## Na₂CdPb (space group F4̄3m), Ga_Cd defect, on 1 of 8 sublattice sites
r2SCAN meta-GGA results
lattice constant a: 7.356 Å
mean distance from the doped site to its 8 nearest neighbours: 3.161 Å
change in volume per atom: -0.417 %